Computed values

When oxygen vacancy (V_O) close to the interface between amorphous La2O3 and amorphous HfO2 (a-HfO2 side, 0.4 Å from interface 2, local coordination 3 Hf + 1 La) is calculated with DFT (r2SCAN) (remark: one site in one model; a metastable level in HSE06; the glass itself may hold the carrier; not converged with the cell's size; the same calculation in HSE06 missed its lab check), the defect level (+1/0) above EV of a-La2O3 is 2.78 eV.